Computed values

r2SCAN+rVV10 shifted to the HSE06 gap predicts that NaLiPb2Cl6 in R3 has a static refractive index n(0) of 1.92, an optical permittivity ε_opt of 3.70, an index of refraction n for 589 nm light of 1.98, a static electronic birefringence of 0.030, a 589 nm birefringence of 0.034 and an Abbe number Vd of 24.